| compound | space group | case | functional | remark | result |
|---|---|---|---|---|---|
| HfZrO4 | P21 | S on O's site, an ordered alloy, on the 2a site with 2 Zr + 1 Hf + 1 O neighbours at a mean 2.21 Å, with the pure elements as reservoirs | HSE | an unsure finite-size correction; not checked against measurements | defect formation energy ΔH_D,q (q = +6, E_F = E_V) -5.17 eV |
| CaF2 | Fm-3m | interstitial Ar atom, at the chemical-potential limit giving the lowest formation energy, Δμ(Ar) = 0 eV (elemental reference) | r2SCAN with HSE06 band edges | a lower state may be missing; not checked against measurements | defect formation energy ΔH_D,q (q = 0, E_F = E_V) 3.40 eV; defect formation energy at mid-gap 3.40 eV |